First-principles data

1. SnGeC14 in Amm2: DFT-PBE density 4.959 g/cm^3, mean nearest-neighbour distance 1.640 Å, a-axis lattice constant 5.570 Å, b 5.568 Å, lattice constant c 7.763 Å, average distance from the C site to its 4 nearest neighbors 1.677 Å
2. Cr3FeSi4 in R3: DFT-PBEsol density 5.786 g/cm^3, mean nearest-neighbour distance 2.291 Å, a-axis lattice constant 6.430 Å, lattice constant c 7.796 Å, average distance from the Fe site to its 13 nearest neighbors 2.593 Å
3. NiTa2P3F3 in Cm: PBE+D3(BJ) density 6.566 g/cm^3, mean nearest-neighbour distance 2.152 Å, a-axis lattice constant 13.51 Å, b 2.719 Å, lattice constant c 8.717 Å, lattice angle β of the conventional cell 115.7 degrees
4. Na2MnZnBi2 in P-4m2: DFT-PBE density 6.156 g/cm^3, mean nearest-neighbour distance 3.013 Å, a-axis lattice constant 4.526 Å, lattice constant c 7.695 Å, average distance from the Bi site to its 4 nearest neighbors 2.866 Å